crystal, symmetry, system, method, remark, result
bare W(110) versus amorphous SiO2 with 4.1 OH per nm², -, "initial uptake of HfCl4 after the inhibitor pentanenitrile (100 Pa; a layer with a one-molecule gap in each cell wherever it stays), precursor at 10 Pa", transition-state theory on r²SCAN+rVV10 (no better than guessing on published processes), "this method missed its lab check on sticking probabilities; first steps on ideal surfaces, not a film's selectivity; one patch of a glass that a learned potential made; the slab has a lower form; this approach missed its lab check on selectivity; uptake on W(110) may be too high", log10 of the ratio of the uptake rate on W(110) to that on SiO₂ at 150 °C 0.0; log10 of the ratio of the uptake rate on W(110) to that on SiO₂ at 250 °C 0.0; log10 of the ratio of the uptake rate on W(110) to that on SiO₂ at 350 °C 0.0
an isolated pair of neutral Ca and Tl atoms, -, "lowest electronic state found, head-on collision, by centre-of-mass energy", scalar-relativistic CCSD(T), "not checked against measurements; lacks spin-orbit coupling, which matters here", distance of closest approach r_0 at E = 1 eV 2.487 Å; distance of closest approach r_0 at E = 3 eV 2.179 Å; distance of closest approach r_0 at E = 10 eV 1.820 Å; distance of closest approach r_0 at E = 30 eV 1.491 Å; distance of closest approach r_0 at E = 100 eV 1.155 Å
Zr-doped tetragonal HfO₂ (P42/nmc) with 50% of the cation sites substituted, -, "fully relaxed Hf₁₆Zr₁₆O₆₄ supercell, one special quasi-random structure", r²SCAN+rVV10, -, Bader charge of Zr (average) 2.70 e; Bader charge of Hf (average) 2.74 e; Bader charge of O (average) -1.36 e
Li2Ca, Fd-3m, r2SCAN structure, HSE06, -, mean Fermi velocity v_F 8.64 ×10⁵ m/s
the reaction cyclo[C(CH3)CH2CH2CH2CH]* → cyclo[C(CH3)CH2CH2CHCH]* + H* on Ir(111), -, -, optB88-vdW//rev-vdW-DF2, the same calculation in rev-vdW-DF2 missed its lab check, reaction barrier measured from the adsorbed reactant 0.55 eV; energy of the activated complex relative to the reactant in the gas phase -0.86 eV
"methylated amorphous SiO2 (a model of SiOCH), with 2.8 Si-CH3 and 1.4 OH per nm²", -, "reaction [C2H3O2]* + Ru(EtCp)(NC4H4) → EtCp* + [C2H3O2]Ru(NC4H4) (Ru(EtCp)(NC4H4) = (ethylcyclopentadienyl)(pyrrolyl)ruthenium) at a full inhibitor layer of acetic acid (bound by AcOH + OH* → C2H3O2* + H2O; 0.7 per nm²), 1.45 nm² cell", r²SCAN+rVV10, not checked against measurements; one patch of a glass that a learned potential made; the by-product is still bonded; the slab may have a lower form, energy of the byproduct-bound intermediate relative to the separated reactants 2.14 eV
the aqueous oxidation of the Si-Si bond of Si(SiH3)(OH)2-SiH3 (a cluster model of silicon) by H2O2 with HCl, -, "3 further explicit waters, etchant at 1 mol/L, its parts already together, multistep oxidation", r²SCAN-D4/SMD//B3LYP-D4, this method missed its lab check, "G_rel of the reactant complex (RC) at 25 °C, with the infinitely separated reactants set to zero 5.8 kJ mol⁻¹; relative Gibbs energy of the intermediate adduct (25 °C, separated reactants taken as zero) 51.8 kJ mol⁻¹; ΔG(25 °C) for separated reactants → TS2 (Si–Si and O–O cleavage with Si–O formation and H transfer) 42.9 kJ mol⁻¹; Gibbs free energy of the product complex relative to the separated reactants at 25 °C -533.7 kJ mol⁻¹"
MgSiO₃ (amorphous), -, "reaction Si-O + H2O → Si-OH + H-O of one molecule with one Si-O bond, transition state for attack on a representative 1.62 Å Si–O bond, attacked Si coordinated by 4 O, leaving O by 2 Si at 122° to that bond", r²SCAN+rVV10, a learned potential made the glass; other bonds change too; the highest of 2 saddles; the attacked bond doesn't fully break, QTAIM charge of the attacked Si center 3.22 e; atoms-in-molecules (AIM) net charge of the leaving oxygen -1.57 e; net Bader charge on the reacting molecule's O -1.40 e; Bader charge of the transferred hydrogen 0.69 e
amorphous indium-zinc oxide (1:3 In:Zn), -, "15 O atoms (those within 4 Å of the defect) at an O vacancy holding two H (charge 0; as two H on metals; the missing O was bonded to 1 In and 3 Zn; nearest metals Zn at 1.9 Å, Zn at 2.1 Å, Zn at 2.2 Å, In at 2.3 Å and Zn at 3.0 Å)", r2SCAN, not checked against measurements; a learned potential made the glass, mean initial-state ΔE_B(O 1s) relative to the same atoms with no defect -0.01 eV
Cl occupying the oxygen site in a-InGaZnO₄ cooled from the melt at 270 K/ps, -, "O site originally coordinated by Ga (1.82 Å) and two In (2.14, 2.32 Å), E_F at the CBM, referenced to ½Cl₂ and ½O₂", r2SCAN, a learned potential made the glass; not checked against measurements; one site in one model; includes a lasting rearrangement of the glass, E^f (q = +1) 1.36 eV
alpha-aluminium oxide, R3̄c, "H–C complex (Hᵢ–C_O), charge 0, spin 1/2, about C1 symmetry, nucleus: O with 4 Al at 1.86 to 1.99 Å, 2.81 Å from the atom with the most spin", r²SCAN on HSE06 geometries, in a test radical the isotropic part was over 25% off the all-electron value, a_iso(¹⁷O) -18.2 MHz; uniaxial hyperfine constant b of the oxygen-17 nucleus (A∥ = a + 2b) -6.20 MHz
bare IrO2(110), -, "etch step Cl2(g) → 2 Cl (each on 1 Ir) (Cl2 breaking its Cl-Cl bond), 1.20 nm² cell", rev-vdW-DF2//r²SCAN+rVV10, not checked against measurements, reactant adsorption energy before reaction (negative means binding) -1.47 eV
cluster of 4 Ta atoms on Cu(111), -, "lowest-energy geometry found, no chemical reaction with the support", RPBE, the same calculation in r2SCAN+rVV10 missed its lab check; rests on an intact structure that is metastable against reacting with the surface, energy to remove one atom from the cluster as an isolated adatom 2.84 eV
carbon, Fd3̄m, "glide on (111) with slip vector 1/6[112̄], glide-set plane, stretched 3% along the slip-plane normal, with the work term of that constant normal stress included in the energy", r2SCAN, not checked against measurements, "unstable stacking fault energy γ_usf with relaxation only normal to the slip plane 5583 mJ/m²; position of the unstable stacking fault as a fraction of the slip vector (normal relaxation only) 0.5; τ_max (relaxed only along the normal) 134.02 GPa; generalized stacking fault energy (GSFE) at the end of the slip path, relaxed only normal to the fault plane 118 mJ/m²"
alpha-gallium(III) nitride, -, "vacancy–vacancy complex (Vac_N–Vac_Ga), spin magnetic moments of 1 and 2 μB in charge states +3 and +2, respectively", r2SCAN, the spin is unsure; may be a broken-symmetry spin state; one charge would lose its carrier to a band; such values missed their lab check, Franck–Condon relaxation energy in charge state +3 after a vertical transition from charge state +2 0.34 eV; Huang–Rhys factor S for relaxation in charge state +3 from the geometry of charge state +2 8.2; effective vibrational quantum ħΩ at charge +3 along the generalized coordinate Q between charge states +3 and +2 30 meV; Franck–Condon relaxation energy in charge state +2 after a vertical transition from charge state +3 0.34 eV; Huang–Rhys factor S for relaxation in charge state +2 from the geometry of charge state +3 8.4; effective vibrational quantum ħΩ at charge +2 along the generalized coordinate Q between charge states +3 and +2 29 meV
interstitial O in amorphous In-Zn oxide (In:Zn = 2:1), -, "at a site where it rests at charge 0 as a peroxide ion, with O bonded to In at 2.07 Å, In at 2.37 Å, and O bonded to Zn at 2.02 Å, In at 2.26 Å, In at 2.28 Å, Fermi level at the conduction band minimum, against ½O2", r2SCAN, "a learned potential made the glass; not checked against measurements, and a related check on crystals missed; one site in one model; includes a lasting rearrangement of the glass", E^f (q = -2) -0.58 eV
Ni(PF₃)₃ on Ni/Si-terminated NiSi(111), -, -, r²SCAN+rVV10//rev-vdW-DF2, the same calculation in rev-vdW-DF2 missed its lab check, "energy of formation from Ni(s), HF(g), PH₃(g) and H₂(g) -7.70 eV"
amorphous In-Ga-Zn-O (In:Ga:Zn = 3:1:1), -, "O atom (neighbours Zn at 1.91 Å (which has 4 O), In at 2.02 Å (6 O), In at 2.03 Å (6 O)), sample 1, generated by quenching, no defect introduced, smeared by 1 eV, energy axis anchored to the peak position measured for ZnO", LAK with a full core hole on r²SCAN geometries, not checked against measurements; a learned potential made the glass, O K-edge absorption cross section at the 1st of 3 peaks 0.86 Mb; O K-edge absorption cross section at the 2nd of 3 peaks 0.57 Mb; photoabsorption cross-section σ at the 3rd of 3 O K-edge peaks 0.45 Mb
the gas-phase silylation Rh(EtCp)(chd) + SiH4 → Rh(SiH3)(chd) + EtCpH, -, "EtCpH: 1-ethylcyclopentadiene, chd: 1,3-cyclohexadiene", r²SCAN-D4//ωB97X-D3(BJ), "not checked against measurements; part of the path wasn't followed, so the barrier may be higher", 298 K enthalpy of the transition structure for elementary step 1 of 2 on the singlet PES relative to infinitely separated reactants 111.4 kJ mol⁻¹
oxygen vacancy in amorphous indium–zinc oxide (In:Zn atomic ratio 5:1), -, mean across samples, HSE06, "a learned potential made the glass; not checked against measurements; the RPA puts such levels lower in energy; some of its traps are shallow in r2SCAN, and may ionise in a larger cell", "(+2/0) charge transition level below the conduction band minimum, between the most stable site of each charge state -0.64 eV"
the gas-phase dissociation CdCl2 → CdCl + Cl, -, -, B2GP-PLYP-D3(BJ)//ωB97X-D3(BJ), not checked against measurements, bond cleavage energy at 0 K 3.80 eV
the gas-phase protolysis TiF4 + CH3CH(CH3)OH → Ti(CH3CH(CH3)O)F3 + HF, -, -, CCSD(T)//ωB97X-D3(BJ), the same calculation in ωB97M-V missed its lab check on transition metals' reaction enthalpies, ΔH_r(T = 298 K) 4.9 kJ mol⁻¹
oxygen vacancy in amorphous indium–gallium oxide (In:Ga atomic ratio 2:1), -, "structure 3, 180 atoms per cell", r²SCAN + transition-state theory, a learned potential made the glass; not checked against measurements, "common logarithm of the defect's diffusion coefficient in cm² s⁻¹, charge state +2, 100 °C -14.4; common logarithm of the defect's diffusion coefficient in cm² s⁻¹, charge state +2, 200 °C -11.4; common logarithm of the defect's diffusion coefficient in cm² s⁻¹, charge state +2, 300 °C -9.6; common logarithm of the defect's diffusion coefficient in cm² s⁻¹, charge state +2, 400 °C -8.3"
"fcc Ag grain boundary (Σ11, asymmetric tilt, planes (441)/(2̄2̄5), rotation axis [11̄0])", -, -, RPBE, the same calculation in r2SCAN missed its lab check; a lower structure may exist; may depend on the cell's size, GB energy 0.337 J m⁻²
TiN(100) at zero adsorbate coverage, -, "etch step HF(g) → F (on 1 Ti) + H (on 1 N) (HF splitting its H-F bond, starting over Ti and N), A = 1.16 nm² per surface cell", RPBE//r²SCAN+rVV10, not checked against measurements, reaction energy referenced to the separated reactants -0.73 eV
gaseous TaCl5(SMe2), -, name: pentachloro(dimethyl sulfide)tantalum, ωB97X-D3(BJ), -, center-to-ligand d_min(Ta–Cl) 2.268 Å; maximum centre-to-ligand Ta–Cl distance 2.339 Å; R_Ta–S 2.695 Å; smallest chlorine–tantalum–chlorine angle 89 deg; maximum Cl-Ta-Cl angle 166 deg; smallest angle subtended at tantalum by its chlorine and sulfur neighbours 83 deg
2×1 reconstruction of the Si₀.₅Ge₀.₅ (100) surface terminated with one chlorine per dimerized atom, -, "reaction B2H6 → B2H5* + H*, slab cell with a surface area of 1.22 nm²", r²SCAN+rVV10, this method missed its lab check on barriers; a lower path may exist; one random arrangement of the alloy, E_a from the adsorbed state 2.02 eV; E_TS relative to the separated reactants 1.83 eV
an isolated pair of neutral Zn and Te atoms, -, "lowest electronic state found, relative to the separate atoms", scalar-relativistic Hartree-Fock, not checked against measurements, V(r = 1.3 Å) 43.61 eV; V(r = 1.4 Å) 28.63 eV; V(r = 1.5 Å) 18.87 eV; V(r = 1.6 Å) 12.39 eV; V(r = 1.8 Å) 5.105 eV; V(r = 2 Å) 1.900 eV
Al₃YN₄, Cm, "B interstitial (Bᵢ), ordered alloy, elemental reference states for all atomic chemical potentials", HSE06, a lower state may be missing; the guest may have taken a host atom's site; not checked against measurements, ΔH_f (E_F = E_VBM + E_g/2) -0.28 eV; equilibrium charge state for a mid-gap Fermi level 3 e; formation energy in the +3 charge state with the Fermi level at the valence band maximum -5.89 eV
gaseous WCl3, -, -, r²SCAN-D4//PBE0-D3(BJ), -, E_BS(M_S = 1/2) − E(S = 3/2) 40.6 kJ mol⁻¹
the aqueous oxidation of the In-P bond of In(OH)2(H2O)-PH2 (a cluster model of InP) by Cl2, -, "3 further explicit waters, etchant at 1 mol/L, multistep oxidation", PBE0-D3(BJ)/SMD//B3LYP-D4, "this method missed its lab check; in ωB97M-V/SMD it lies below a neighboring minimum, so is no barrier from that side; includes the metal's uptake of water; the metal may hold too few waters", "Gibbs energy of the first transition state relative to the separated reactants (P-Cl forms and Cl-Cl breaks, 25 °C) 0.4 kJ/mol"
gas-phase reaction Be(NEt2)2 → BeH(NEt2) + EtN=CHMe, -, -, PBE0-D3(BJ), -, "magnitude of the imaginary frequency at the transition state 184 1/cm; d(C-H) of the breaking bond in the transition state 2.029 Å; d(Be-N) of the breaking bond in the transition state 1.772 Å; r‡(Be···H), forming 1.403 Å"